DFT results

BaCs₂Sn₂Te₄ in #12, neutral cesium vacancy, cell size N_atoms = 27 | DFT-r2SCAN | average outward relaxation of the first-neighbor shell around the defect: -0.053 Å | max. displacement of host atoms: 0.242 Å
lithium aluminum telluride in #122, aluminum-site cobalt, site fraction 1/10 | MACE-MPA-0 (machine-learned potential) | energy of substitution: 2.30 eV
InSe₂Y in #166, yttrium-site hafnium, site fraction 1/7 | revTPSS (remark: doubtful: it includes the strain energy of another functional's geometry) | energy of substitution: 2.37 eV
BiGdO₄ in #15, bismuth-site tin, site fraction 1/4 | DFT-PBEsol | energy of substitution: -0.89 eV
(100) N₃Sc₂Y surface in #63, slab thickness = 5.7 Å | DFT-PBEsol | surface energy γ: 1.61 J/m2
AlCsTe₂ in #15, tellurium-site phosphorus, site fraction 1/24 | r2SCAN+D3(BJ) (remark: doubtful: it includes the strain energy of another functional's geometry) | energy of substitution: 1.70 eV
Ag₃In₈Zn, thin (111)-oriented layer, around 11 angstroms thick, outermost indium swapped out for gallium | DFT-PBEsol | electronic density of states near the Fermi level (within about 0.2 eV): 0.414 states/eV per atom
NiRh₄Sb₃Sr₂ in #115 | DFT-HSE06 | electronic density of states near the Fermi level (within about 0.4 eV): 0.543 states/eV per atom | spin polarisation near the Fermi level: -6.64 % | maximum local spin moment: 0.992 Bohr magnetons
Pt₅Se₉Te in #156, neutral selenium on the platinum site (site 3 of 5), cell size N_atoms = 60 | MS-B86bl | electronic density of states near the Fermi level (within about 0.4 eV): 0.247 states/eV per atom
(110) AgLaZn₂ surface in #225, slab thickness = 9.7 Å | DFT-r2SCAN | calculated VBM–CBM gap: 0.00 eV
Al₃PdZr₂ in #166, zirconium-site yttrium, site fraction 1/8 | r2SCAN+SOC | energy of substitution: 0.30 eV
WRu12 in Im-3, Mn substituting for Ru, 1 in 24 | DFT-r2SCAN | electronic density of states near the Fermi level (within about 0.4 eV): 1.052 states/eV per atom | spin polarisation near the Fermi level: -0.19 % | total spin moment per cell: 2.894 Bohr magnetons | maximum local spin moment: 3.423 Bohr magnetons
HgSe₂Zn in #115, selenium-site bromine, site fraction 1/16 | DFT-r2SCAN | energy of substitution: 0.44 eV
rock-salt ScN in Fm-3m, Mo substituting for Sc, 1 in 16 | DFT-r2SCAN | energy of substitution: 3.56 eV
(010) Br₃CdTl surface in #62, slab thickness = 8.2 Å | DFT-HSE06 (remark: doubtful: a label or description may not fit the structure that was computed) | calculated VBM–CBM gap: 4.60 eV
Ta5Mo4Ni in P4/mmm, (110) surface, 9.0 Å film | DFT-PBEsol | vacuum work function: 4.71 eV
F₆Rb₂Rh in #164, neutral rubidium vacancy, supercell size: 27 atoms, reference: pure elements | vdW-DF2 (remark: doubtful: it includes the strain energy of another functional's geometry) | defect formation enthalpy ΔHf: 5.90 eV
Mg₂O₃Zn in #164, neutral interstitial hydrogen, supercell size: 24 atoms, reference: pure elements | DFT (LDA) (remark: doubtful: it includes the strain energy of another functional's geometry) | defect formation enthalpy ΔHf: 2.80 eV
LiBaP in P63/mmc, (11-20) surface, 9.0 Å film | DFT-PBEsol | surface energy γ: 0.76 J/m2
Ba3Hf2O7 in I4/mmm, Lu substituting for Hf, 1 in 4 | SCAN (remark: doubtful) | total spin moment per cell: 0.956 Bohr magnetons
(101̄0) GaLa₆Sb₂ surface in #189, slab thickness = 14.7 Å | HISS (remark: doubtful: it includes the strain energy of another functional's geometry) | surface energy γ: 0.72 J/m2
AuCu₂Hf₃Zn₃ in #157 | r2SCAN+D3(BJ) | electronic density of states near the Fermi level (within about 0.4 eV): 0.530 states/eV per atom
NaO₈Rb₃W₂ in #164, oxygen-site selenium (2-fold site), site fraction 1/24 | r2SCAN+rVV10 | energy of substitution: 2.93 eV
Ge₂Na₂O₇Zr in #2, oxygen-site nitrogen (site 4 of 7), site fraction 1/14 | GW (G0W0 from r2SCAN) | calculated widest band gap in the vicinity of the Fermi level: 3.470 eV | calculated HOMO-LUMO gap: 3.470 eV